Simulation summary

r²SCAN run on Y₃Mg₃PdSi₂ (space group P6̄2m) finished: ρλ product along the least favorable axis = 60.0 ×10⁻¹⁶ Ω m²
r²SCAN run on Sr₂NiIrGa₄ (space group Amm2) finished: ρλ product along the least favorable axis = 27.5 ×10⁻¹⁶ Ω m²
r²SCAN run on manganese diphosphide (space group Pnnm) finished: ρλ product along the least favorable axis = 63.0 ×10⁻¹⁶ Ω m²
r²SCAN run on TiRu4Al3 (space group I4/mmm) finished: ρλ product along the least favorable axis = 8.91 ×10⁻¹⁶ Ω m²
r²SCAN run on BaLaSn (space group I4/mmm) finished: ρλ product along the least favorable axis = 814 ×10⁻¹⁶ Ω m²
r²SCAN run on Mg₃ZrPt₄ (space group P4/mmm) finished: ρλ product along the least favorable axis = 15.7 ×10⁻¹⁶ Ω m²
r²SCAN run on YMg2Si2 (space group I4/mmm) finished: ρλ product along the least favorable axis = 19.9 ×10⁻¹⁶ Ω m²
r²SCAN run on Ba2Pd4ZnGe3 (space group P-4m2) finished: ρλ product along the least favorable axis = 30.6 ×10⁻¹⁶ Ω m²
r²SCAN run on Ca₂Ir₄ZnAs₃ (space group P4̄m2) finished: ρλ product along the least favorable axis = 28.9 ×10⁻¹⁶ Ω m²
r²SCAN run on La₂MgAg₃Zn₄ (space group P4̄m2) finished: ρλ product along the least favorable axis = 16.2 ×10⁻¹⁶ Ω m²
r²SCAN run on Ti₄PdIn₅ (space group P4/mmm) finished: ρλ product along the least favorable axis = 40.5 ×10⁻¹⁶ Ω m²
r²SCAN run on La₂YRu (space group Pnma) finished: ρλ product along the least favorable axis = 33.2 ×10⁻¹⁶ Ω m²